First-principles data

tetragonal ZrGaNi6 [P4/mmm, no. 123] was studied in r2SCAN, where its heat of formation equals -0.32 eV per atom.
Within vdW-DF-C09, hexagonal KAs4N3O6 [P6/mmm, no. 191] (remark: doubtful: it includes the strain energy of another functional's geometry) is found to have a heat of formation of -0.94 eV per atom.
Within PBEsol, tetragonal Mn5Pt3 [P4/mmm, no. 123] (remark: doubtful) is found to have a heat of formation of -0.17 eV per atom.
Within PET-OMAD-S (machine-learned potential), tetragonal SrMg6Al2 [P4/mmm, no. 123] is found to have a heat of formation of -0.06 eV per atom.
Within SCAN+rVV10, CoCu4Al5 [C2/m] (remark: doubtful: it includes the strain energy of another functional's geometry) is found to have a heat of formation of -0.34 eV per atom.
PbZnTe2 [P4/mmm] was studied in PET-OMat-S (machine-learned potential), where its heat of formation equals 0.01 eV per atom.
tetragonal PrNiSi [I4_1md, no. 109] was studied in SevenNet-0 (machine-learned potential), where its heat of formation equals -0.72 eV per atom.
MgHg5S6 [R32] was studied in r2SCAN (remark: doubtful), where its heat of formation equals -0.36 eV per atom.
Within PBEsol, Mg2PbGeO4 [Cm] is found to have a heat of formation of -1.72 eV per atom.
tetragonal CuSnOS [P4/nmm, no. 129] was studied in TM (remark: doubtful: it includes the strain energy of another functional's geometry), where its heat of formation equals -0.56 eV per atom.
Within PET-OMat-S (machine-learned potential), tetragonal VTaGe [I4/mmm, no. 139] is found to have a heat of formation of -0.11 eV per atom.
Within HSE06, trigonal TiW3Si2C6 [P3m1, no. 156] (remark: doubtful: it includes the strain energy of another functional's geometry) is found to have a heat of formation of 0.28 eV per atom.